Simulation summary

Q: What does PBE0-D3(BJ)//ωB97X-D3(BJ) (ωB97X-V for some structures) give for the gas-phase reaction RuO4 + SiH3NHSiH3 → RuO3(N(SiH3)2)(OH) (second reactant: a molecular model of an imide bridge; surface modeled: silicon nitride) (remark: not checked against measurements; a species has a lower, rearranged form)?
A: The enthalpy of reaction at 298 K is 100.3 kJ/mol.

Task: estimate the ωB97M-V//ωB97X-D3(BJ) result for the gas-phase abstraction Rh(acac)3 + H → Rh(CH3C(O)CHC(CH2)O)(acac)2 + H2 (acac: acetylacetonate) (remark: this method missed its lab check on transition metals' reaction enthalpies).
Answer: enthalpy of reaction at 298 K -34.0 kJ/mol, Gibbs free energy of the products relative to the reactants at 100 °C and 1 bar -44.7 kJ/mol, Gibbs free energy of the products relative to the reactants at 200 °C and 1 bar -48.1 kJ/mol, Gibbs free energy of the products relative to the reactants at 300 °C and 1 bar -51.8 kJ/mol and Gibbs free energy of the products relative to the reactants at 400 °C and 1 bar -55.5 kJ/mol

Task: estimate the PBE0-D3(BJ)//ωB97X-D3(BJ) result for the gas-phase conversion of CuI to Cu(SiH₃) via silylation by SiH₄ with release of HI (remark: not checked against measurements).
Answer: enthalpy of reaction at 298 K 98.7 kJ/mol

Q: What does ωB97M-V//ωB97X-D3(BJ) give for the gas-phase reaction H2O + Si(OCH3)(OSiH3)3 → CH3OH + Si(OH)(OSiH3)3 (second reactant: a molecular model of a methoxy group; surface modeled: silica) (remark: not checked against measurements)?
A: The enthalpy of reaction at 298 K is 5.6 kJ/mol, the Gibbs free energy of the products relative to the reactants at 100 °C and 1 bar is -0.8 kJ/mol, the Gibbs free energy of the products relative to the reactants at 200 °C and 1 bar is -3.1 kJ/mol, the Gibbs free energy of the products relative to the reactants at 300 °C and 1 bar is -5.4 kJ/mol and the Gibbs free energy of the products relative to the reactants at 400 °C and 1 bar is -7.9 kJ/mol.

Task: estimate the ωB97M-V//PBE0-D3(BJ) result for the gas-phase reaction Al(CH3)F2 → Al(CH3)F + F (remark: not checked against measurements).
Answer: reaction enthalpy at 298 K 662.8 kJ/mol

Task: estimate the ωB97M-V//PBE0-D3(BJ) result for the gas-phase reaction AlClF2 → AlF2 + Cl (remark: not checked against measurements).
Answer: reaction enthalpy at 298 K 491.7 kJ/mol

Q: What does PBE0-D3(BJ)//ωB97X-D3(BJ) give for the gas-phase ligand exchange ScBr3 + Al(CH3)3 → Sc(CH3)Br2 + Al(CH3)2Br (remark: not checked against measurements)?
A: The enthalpy of reaction at 298 K is 44.4 kJ/mol.

Q: What does CCSD(T)//ωB97X-D3(BJ) give for the gas-phase ligand exchange Ir(CH2CHCHCH2)Cp + AlH3 → IrH(CH2CHCHCH2) + AlH2Cp (remark: not checked against measurements)?
A: The enthalpy of reaction at 298 K is 184.5 kJ/mol.

Q: What does r²SCAN-D4//PBE0-D3(BJ) give for the gas-phase reaction cyclo[CH(CH3)CH2CH2CH2CH2] → cyclo[C(CH3)CH2CH2CH2CH] + H2 (remark: not checked against measurements)?
A: The reaction enthalpy at 298 K is 103.6 kJ/mol.

Task: estimate the PW6B95-D3(BJ)//ωB97X-D3(BJ) result for the gas-phase oxidative addition Ir(EtCp) + SiH2Cl2 → Ir(SiH2Cl)(EtCp)Cl (remark: the same calculation in ωB97M-V missed its lab check on transition metals' reaction enthalpies; strong spin-orbit coupling is left out).
Answer: enthalpy of reaction at 298 K -325.0 kJ/mol

Task: estimate the PW6B95-D3(BJ)//ωB97X-D3(BJ) result for the gas-phase ligand exchange Rh(acac)(cod) + Si2H6 → RhH(cod) + CH3C(O)CHC(CH3)OSiH2SiH3 (acac: acetylacetonate, cod: 1,5-cyclooctadiene) (remark: not checked against measurements).
Answer: enthalpy of reaction at 298 K 141.9 kJ/mol

Q: What does CCSD(T)//ωB97X-D3(BJ) give for Ga(CH₃)₃ + HCl → Ga(CH₃)₂Cl + CH₄ (gas-phase protonolysis)?
A: The enthalpy of reaction at 298 K is -147.8 kJ/mol.